1. omega-Fe (P6/mmm): DFT (r2SCAN) density ρ 7.545 g/cc, average nearest-neighbor distance 2.402 Å, unit-cell parameter a 4.210 Å, length of lattice vector c 2.402 Å, mean distance between the Fe site and its first-shell neighbors 2.613 Å [experiment: Fe (α, bcc, Im-3m): density 7.87 g/cm³ (298 K)]
2. RbKMgH4 (I4mm), at 15 GPa: PBEsol+D4 static dielectric constant κ 6.2
3. SrMgIrGa (R3m): MACE-MPA-0 (machine-learned potential) (remark: without LO-TO splitting) highest-frequency Γ mode without LO–TO splitting 263 1/cm
4. Ag3TaSe2Te2 (Cmm2): rMS-RPBEl (remark: doubtful: it includes the strain energy of another functional's geometry) formation energy from the elements -0.33 eV atom⁻¹
5. NiCu2Zn (Fm-3m): optB88-vdW calculated energy band gap 0.00 eV
6. TiMo2Ga (P4/mmm): r²SCAN+SOC (remark: doubtful) Fermi velocity averaged over the Fermi surface 5.390 10⁵ m/s
7. KLi2AsS4 (I-42m): DFT (r2SCAN) (remark: without LO-TO splitting) highest-frequency Γ mode without LO–TO splitting 412 1/cm
8. RhNiHg2 (P4/mmm), on the lattice of RhNiZn2: DFT (PBEsol) minimum optical phonon frequency ω_min at the Γ point (imaginary modes negative) 77.67 1/cm